Computed values

Q: What does harmonic transition-state theory on rev-vdW-DF2 give for splitting of CH₃C(CH₂)CHC(CH₂)(CH₃)O* into co-products CH₃C(CH)CH₂* and CH₃C(CH₂)O* on the (10-15) face of ruthenium (remark: this method missed its lab check on barriers)?
A: The log10 of the rate constant of the forward reaction in s⁻¹ at 200 °C is 5.8, the log10 of the rate constant of the forward reaction in s⁻¹ at 300 °C is 7.1, the log10 of the rate constant of the forward reaction in s⁻¹ at 400 °C is 8.0 and the 300 °C reverse rate constant per site at unit coverages, log10(k/s⁻¹) is -1.5.

Q: What does HSE06 hybrid DFT give for Cu on Zr's site in monoclinic ZrO2 in P21/c (in its lowest form at each charge) (remark: the spin is unsure; not checked against measurements)?
A: The V_rel (q = -1, EF = VBM) is -0.8 Å³, the relaxation volume at charge -1, Fermi level at the bottom of the conduction band is -0.2 Å³, the ∂E^f/∂ε_biax, (001) plane, tensile ε > 0, q = -1, EF = VBM is -38 meV/% and the rate of change of formation energy with axial tensile strain, stress applied along [100] only, charge -1, electron chemical potential at the valence band maximum is -2 meV/%.

Task: estimate the vdW-DF2 result for SiH₂Cl₂ adsorbate on the clean (100) surface of copper (coverage 0.99 per nm², intact) (remark: the same calculation in r2SCAN+rVV10 missed its lab check; at best metastable, as a reacted form is lower in r2SCAN+rVV10).
Answer: electronic adsorption energy ΔE_ads, exothermic negative -0.29 eV

Task: estimate the rev-vdW-DF2 result for SiCl₂(a) → SiCl(a) + Cl(a) on the Rh(111) facet (remark: not checked against measurements).
Answer: ΔE of reaction with adsorbates at infinite separation -0.59 eV

Task: estimate the r2SCAN meta-GGA result for monoclinic (P21/c) HfO2 with N on 3.12% of the anion sites and compensating vacancies on 1.56% of the O sites (stress-free, Hf32O61N2 cell) (remark: not checked against measurements).
Answer: min(apc, bpc, cpc) 5.123 Å, intermediate edge length of the pseudocubic cell 5.179 Å and largest pseudocubic lattice parameter 5.298 Å

Q: What does RPBE//rev-vdW-DF2 give for SiH₄* + Cl* → SiH₃* + HCl* on the Si-terminated IrSi(011) surface (b < a < c)?
A: The E_act vs. separately adsorbed reactants is 1.39 eV.

Task: estimate the r2SCAN meta-GGA result for an O atom (bonded to 2 In and 2 Zn; 3.70 Å from the defect) at interstitial H (charge +1; as a hydroxyl; nearest metals Ga at 2.3 Å, In at 2.6 Å, Ga at 2.6 Å, Zn at 2.7 Å and Ga at 2.9 Å) in InGaZnO₄ (amorphous) (remark: such values missed their lab check; a learned potential made the glass).
Answer: electric quadrupole coupling constant C_Q of the O-17 nucleus -3.21 MHz and EFG tensor asymmetry 0.68

Q: What does ωB97X-D3(BJ) give for the product complex of the gas-phase ligand exchange PtF6 + AlH3 → PtHF5 + AlH2F (triplet)?
A: The aluminum–fluorine distance for the bond that the reaction forms is 1.65 Å and the Mayer bond order of the new Al–F bond made by the reaction is 1.12.

Task: estimate the PBEsol on HSE06 geometries result for a pair made of the fluorine interstitial and the hydrogen interstitial in monoclinic hafnium(IV) oxide (charge +1, spin 1/2, about C1 symmetry, nucleus: O with 3 Hf at 2.07 to 2.16 Å and 1 O at 2.23 Å, 2.23 Å from the atom with the most spin).
Answer: ¹⁷O isotropic hyperfine coupling constant -40.5 MHz, uniaxial hyperfine constant b of the oxygen-17 nucleus (A∥ = a + 2b) -39.3 MHz, ¹⁷O CQ -3.65 MHz and N↑ − N↓ in the atom's Voronoi cell 0.247 electrons

Q: What does HSE06-D3(BJ)//r2SCAN+rVV10 give for the reaction O-H* + Ru(tmm)(CO)3 → O-Ru(CO)3(tmm·H)* (Ru(tmm)(CO)3 = tricarbonyl(trimethylenemethane)ruthenium) at a full inhibitor layer of butylphosphonic acid (bound by BuPO3H2 + OH* → PC4H10O3* + H2O; 3.4 per nm²), less one molecule per cell, on amorphous SiO₂ with 4.1 OH per 100 Å² of surface (1.45 nm² cell) (remark: not checked against measurements; one patch of a glass that a learned potential made; the slab has a lower form)?
A: The ΔE‡ relative to the separated reactants is 1.12 eV, the transition-state energy relative to the adsorbed state is 1.83 eV, the increase in TS energy caused by the inhibitor, relative to the uninhibited surface, each at its best site is 1.00 eV and the E(adsorbed products) − E(separated reactants) is 0.17 eV.

Task: estimate the r2SCAN meta-GGA result for boron replacing arsenic in ZB gallium monoarsenide (charge 0, C3v symmetry, local vibrational mode: the highest of 2, 2-fold degenerate).
Answer: mode kinetic energy fraction on the defect B 0.92, maximum kinetic energy distribution (KED) fraction among the 3 gallium atoms 2.08 Å from the defect's boron 0.03, squared amplitude of the normalized mass-weighted eigenvector on a Ga atom 2.08 Å from the defect B, 2nd largest of 3 such values 0.03 and mode KE fraction on one Ga at 2.08 Å from defect B (3rd highest of 3 values) 0.03

Task: estimate the ωB97M-V/SMD//B3LYP-D4 with 12 explicit outer waters result for the aqueous equilibrium [MnF(H2O)5]²⁺ + F⁻ ⇌ [MnF2(H2O)4]⁺ + H2O (remark: this method missed its lab check; the method's mean absolute error on like measurements is 1.8 log units).
Answer: log10 of the complex formation constant at 25 °C 6.0 and ΔG°_rxn(25 °C) -34.1 kJ/mol

Q: What does RPBE on r2SCAN+rVV10 geometries give for an MFM capacitor at V = 0 (film: Pca21 Hf₀.₅Zr₀.₅O₂ (001), both electrodes: W (110)) (6 cation planes thick, ordered alloy, bcc W strained to fit the film, abrupt single-domain model, polarization counted from cubic fluorite) (remark: not checked against measurements; the film is so thin that its interfaces distort its middle)?
A: The out-of-plane electric field E_film (negative if opposed to the polarization P) is 1.9 MV/cm.

Q: What does r2SCAN-D4//ωB97X-D3(BJ) give for dissociative electron attachment to gas-phase MoF(NH₂) producing MoF⁻ and NH₂ (remark: not checked against measurements; a ground state's spin is unsure)?
A: The thermochemical onset at 0 K is 2.76 eV.

Task: estimate the DD-r2SCAN result for antimony replacing aluminum in alpha-aluminum(III) oxide (net spin 1 μB at charge +1 and 0 μB at charge 0) (remark: one charge is never the lowest (negative U); such barriers missed their lab check, and real ones can be far lower).
Answer: classical electron-capture energy barrier from the crossing of the configuration-coordinate curves, initial charge +1 1.51 eV, Marcus barrier height for electron trapping at the defect with charge +1 1.66 eV and Marcus barrier height for hole trapping at the defect with charge 0 2.06 eV

Task: estimate the r2SCAN meta-GGA result for cubic molybdenum (Mo) in #229 (in hydrostatic tension) (remark: not checked against measurements; in r2SCAN an instability sets in before the peak).
Answer: first-peak true stress of the perfect crystal under hydrostatic tensile loading 45.4 GPa, average engineering linear strain at the stress maximum 16 % and ratio of theoretical strength to triaxial modulus 3B 0.056

Q: What does B2GP-PLYP-D3(BJ)//ωB97X-D3(BJ) give for gaseous Ga(tBu) (name: (tert-butyl)gallium) (remark: not checked against measurements)?
A: The adiabatic ionisation energy is 6.78 eV.

Task: estimate the DD-PBE0 on HSE06 geometries result for interstitial C next to interstitial C in 4H-SiC in P63mc (4H polytype, charge +1, spin 1/2, about Cs symmetry, nucleus: C with 2 C at 1.32 to 1.43 Å and 2 Si at 1.81 to 2.06 Å, part of the defect, 1.32 Å from the atom with the most spin).
Answer: isotropic HFCC for ¹³C -18.9 MHz, dipolar ¹³C hyperfine coupling constant T (A∥ = a_iso + 2T) 17.4 MHz and N↑ − N↓ in the atom's Voronoi cell 0.117 electrons

Q: What does ωB97X-D3(BJ) give for gaseous Ti(MeCp)Cl3⁺ (doublet, cation of: trichloro(methylcyclopentadienyl)titanium)?
A: The zero point energy (ZPE) is 3.155 eV.

Q: What does HSE06-D3(BJ)//r2SCAN+rVV10 give for the reaction Si-H* + AlCl3 → Si-AlCl2* + HCl (ligand exchange on a hydrogen-ended surface) on Si(100)-(2×1)-H with singly H-terminated dimer atoms (1.18 nm² cell) (remark: not checked against measurements)?
A: The forward reaction barrier from the adsorbed state is 1.43 eV, the ΔETS with reactants at infinite separation as reference is 0.54 eV, the reverse barrier from the adsorbed products is 0.41 eV and the overall activation energy, largest rise from any state to a later one, with desorption included is 1.61 eV.

Q: What does LAK on r2SCAN geometries give for an O atom (bonded to 2 In and 2 Ga; 2.52 Å from the defect) at interstitial H (charge -1; as H on metal; nearest metals Ga at 1.8 Å, In at 1.9 Å, Ga at 2.8 Å, In at 3.1 Å and In at 3.3 Å) in amorphous InGaZnO_x (In/Ga/Zn molar ratio 2/2/1) (remark: such values missed their lab check; a learned potential made the glass; usually not the lowest form at this charge; the sign means little, as η is near 1)?
A: The electric quadrupole coupling constant C_Q of the O-17 nucleus is 1.35 MHz.

Task: estimate the ωB97M-V//r2SCAN+rVV10 result for methanethiol adsorbed on a-Si₃N₄ with 4.3 NH₂/nm² and 4.3 NH/nm² (1.16 nm² cell) (remark: not checked against measurements; one patch of a glass that a learned potential made; the slab has a lower form).
Answer: molecular E_ads, negative for exothermic adsorption -0.57 eV

Q: What does HSE06 hybrid DFT give for polar orthorhombic (Pca21) ZrO₂ with Gd on 12.5% of the cation sites and compensating vacancies on 3.12% of the O sites (stress-free, one quasi-random Zr28Gd4O62 cell) (remark: a more distorted form of the stress-free polar phase is lower)?
A: The direction-averaged clamped-strain static permittivity is 25.8, the static dielectric constant along the long a axis at fixed strain is 20.7, the static dielectric constant along b at fixed strain is 26.0 and the static dielectric tensor component ε33 at fixed strain, with 3 along the polar axis c is 30.9.

Task: estimate the PBEsol + Landauer transport result for the (31-42) twin boundary in hcp Hf (remark: the same calculation in r2SCAN missed its lab check; may depend on the cell's size).
Answer: Sharvin-corrected specific resistance 2.81 fΩ m², average probability of electron reflection 59.7 % and Landauer conductance per unit area 0.2123 ×10¹⁵ S/m²

Q: What does RPBE on r2SCAN+rVV10 geometries give for a shorted capacitor of tetragonal (P4mm) PbTiO3 (001) between SrO-ended SrRuO3(001) electrodes (17 cation planes thick, ending in TiO2, at -3% biaxial strain, cubic perovskite SrRuO3 strained to fit the film, abrupt single-domain model) (remark: not checked against measurements; sensitive to spin; carriers spilled into the film in r2SCAN+rVV10, so barriers and fields reflect a pinned band edge, not the interface)?
A: The out-of-plane electric field E_film (negative if opposed to the polarization P) is -7.0 MV/cm.

Q: What does HSE06 hybrid DFT give for an O vacancy near the interface of HfO2 on Si(001) (3.8 Å into the amorphous HfO2 from interface 1, the upper (001) face of Si against HfO2, at a site bonded to 4 Hf) (remark: one site in one model)?
A: The net spin magnetic moment in charge state 0 is 0.00 Bohr magnetons and the R_min(Hf-Hf) across the vacancy (charge 0) is 3.25 Å.

Q: What does r2SCAN+rVV10 with PBEsol's Born charges and ε∞ give for perovskite SrTiO3 with 1 Sc for Ti and 1 interstitial H in 8 formula units (lowest arrangement found, stress-free, space group P1, pseudocubic axes a ≤ b ≤ c, single domain at 0 K and fixed strain) (remark: this method missed its lab check; a very soft mode makes the permittivity uncertain along one axis; the cell is polar, so this may be a frozen ferroelectric's response; omits the quantum motion that keeps real SrTiO3 non-polar)?
A: The lowest principal static dielectric constant is 60.1, the second-largest eigenvalue of the total (electronic + ionic) dielectric tensor is 123 and the max. principal static k-value is 620.

Task: estimate the r2SCAN+rVV10 result for a single nitrogen adatom on a bare GaN(10-10) surface (remark: not checked against measurements; the adatom is metastable, as it's lower once it enters or rearranges the surface).
Answer: Ead, free-atom reference (negative for exothermic adsorption) -2.281 eV

Q: What does r2SCAN meta-GGA give for the 9 non-hydroxyl O atoms (those within 4 Å of the defect) at interstitial H (charge -1; as a hydroxyl; nearest metals Ga at 2.4 Å, In at 2.7 Å, In at 2.8 Å, In at 2.8 Å and In at 3.2 Å) in amorphous In-Ga oxide (In:Ga = 2:1) (remark: not checked against measurements; a learned potential made the glass; it may ionize in a larger cell; metals trap two of the electrons, and in HSE06 such forms are almost never as stable as charge +1; without the cell's charged background, about 0.2 eV higher per unit of positive charge)?
A: The average initial-state O 1s BE shift vs. the same atoms in the defect-free cell is 0.08 eV.

Q: What does DFT-LDA give for polar orthorhombic (Pca21) HfO₂ with Sc on 6.25% of the cation sites and compensating vacancies on 1.56% of the O sites ((001) film at -2% biaxial strain, one quasi-random Hf30Sc2O63 cell) (remark: not checked against measurements)?
A: The a lattice parameter is 5.071 Å, the b is 4.877 Å and the lattice parameter c is 5.080 Å.

Task: estimate the r2SCAN+rVV10 result for the reaction SiH4(g) → SiH3* + H* (dissociative adsorption) at the two atoms of one dimer (bare Si and bare Si) on clean, fully strained Si₀.₂₅Ge₀.₇₅(001)-2×1, lattice-matched in plane to Si (strain −3.0%) (2.36 nm² cell) (remark: one random arrangement of the alloy).
Answer: transition-state interatomic distance of the Si–Si bond made in the reaction 2.75 Å, R(H-Si) in the transition-state geometry, new bond 1.60 Å, R(Si-H) in the transition-state geometry, bond broken 1.74 Å and νi(TS), lower bound 186 cm-1

Task: estimate the a mean-field microkinetic model on RPBE//rev-vdW-DF2 (worse than guessing on published processes) result for the CoSi film grown by thermal ALD from successive Co(CH₂CHCH₂)(CO)₃, SiHCl₃ and H₂ exposures, in that order, on Co/Si-terminated CoSi(100) (doses: 10 Pa for 2 s then 100 Pa for 10 s then 100 Pa for 10 s, with 5 s purges) (remark: this model missed its lab check; growth from the precursor alone may be false; the model has no sink for the precursor's carbon, so any that stays limits growth; some by-products' volatility is assumed; unlimited, CVD-like growth from an endless supply of gas).
Answer: net Co gain per ALD cycle at a substrate temperature of 300 °C 0.25 atoms/nm² and net Si gain per ALD cycle at a substrate temperature of 300 °C 0.21 atoms/nm²